Calculated properties

compound  space group  system  theory  remark  result
CdMgS8Zn6  P-42m  point defect Bi_Zn (site 1 of 3), 1 in 12  DFT-LDA  doubtful: it includes the strain energy of another functional's geometry  substitution energy 3.25 eV
PdSr2Zn  R3m  -  DFT (r2SCAN)  -  density of states within about 0.4 eV of the Fermi level 0.617 states/eV per atom